DFT results

melt-quenched amorphous InGaZnO4 (quench rate 270 K/ps), O atom (bonded to 2 In and 1 Ga; to 3 In and 1 Ga without the defect; 2.55 Å from the defect) at an O vacancy holding two H (charge +2; as one H on metal and a hydroxyl; the missing O was bonded to 2 In and 1 Ga; nearest metals Ga at 1.8 Å, In at 2.4 Å, Zn at 2.9 Å, In at 3.0 Å and In at 3.7 Å) by r2SCAN (remark: not checked against measurements; a learned potential made the glass; without the cell's charged background, about 0.2 eV higher per unit of positive charge; with the core hole its sign may differ) => initial-state O 1s core-level binding energy shift relative to the O average in the defect-free film 0.33 eV, initial-state O 1s core-level shift (CLS) from the same atom's binding energy in the pristine structure -0.05 eV